{"formula": "Pd₂In", "sg": "No. 62", "case": "(011) single crystal, transport along [100], fully diffuse surface scattering (p = 0)", "xc": "r²SCAN + a Boltzmann size-effect model", "remark": "not checked against measurements; its bulk resistivity comes from a calculation that missed its lab check", "thin-film resistivity at 295 K (5 nm thick) [μΩ cm]": 51.9, "thin-film resistivity at 295 K (10 nm thick) [μΩ cm]": 38.0, "thin-film resistivity at 295 K (20 nm thick) [μΩ cm]": 30.3}
{"formula": "YCoGe2", "sg": "Cmcm", "case": "averaged over orientations, single crystal with fully diffuse surfaces", "xc": "RPBE + a Boltzmann size-effect model", "remark": "not checked against measurements; its bulk resistivity comes from a calculation that missed its lab check", "thin-film resistivity at 295 K (5 nm thick) [μΩ cm]": 55.7, "thin-film resistivity at 295 K (10 nm thick) [μΩ cm]": 45.4, "thin-film resistivity at 295 K (20 nm thick) [μΩ cm]": 40.2, "thin-film resistivity at 295 K (50 nm thick) [μΩ cm]": 37.4}
{"formula": "Ca₂Pt₂Cd", "sg": "No. 71", "case": "(011) single crystal, transport along [100], fully diffuse surface scattering (p = 0)", "xc": "r²SCAN + a Boltzmann size-effect model", "remark": "not checked against measurements; its bulk resistivity comes from a calculation that missed its lab check", "thin-film resistivity at 295 K (5 nm thick) [μΩ cm]": 19.2, "thin-film resistivity at 295 K (10 nm thick) [μΩ cm]": 13.9, "thin-film resistivity at 295 K (20 nm thick) [μΩ cm]": 11.2}
{"formula": "Nb₃B₄", "sg": "No. 71", "case": "(111) single crystal, transport along [1-10], fully diffuse surface scattering (p = 0)", "xc": "r²SCAN + a Boltzmann size-effect model", "remark": "not checked against measurements; its bulk resistivity comes from a calculation that missed its lab check", "thin-film resistivity at 295 K (5 nm thick) [μΩ cm]": 16.6, "thin-film resistivity at 295 K (10 nm thick) [μΩ cm]": 12.9, "thin-film resistivity at 295 K (20 nm thick) [μΩ cm]": 11.0}
{"formula": "Ni₃Sn₄", "sg": "No. 12", "case": "(110) single crystal, transport along [001], fully diffuse surface scattering (p = 0)", "xc": "r²SCAN + a Boltzmann size-effect model", "remark": "not checked against measurements; its bulk resistivity comes from a calculation that missed its lab check", "thin-film resistivity at 295 K (5 nm thick) [μΩ cm]": 24.7, "thin-film resistivity at 295 K (10 nm thick) [μΩ cm]": 19.9, "thin-film resistivity at 295 K (20 nm thick) [μΩ cm]": 17.1}
{"formula": "monoclinic cobalt monogermanide", "case": "single-crystalline, (110) top surface, in-plane current with I ⟂ [001], specularity parameter p = 0 at all surfaces", "xc": "r²SCAN + a Boltzmann size-effect model", "remark": "not checked against measurements; its bulk resistivity comes from a calculation that missed its lab check", "thin-film resistivity at 295 K (5 nm thick) [μΩ cm]": 102, "thin-film resistivity at 295 K (10 nm thick) [μΩ cm]": 74.4, "thin-film resistivity at 295 K (20 nm thick) [μΩ cm]": 59.4}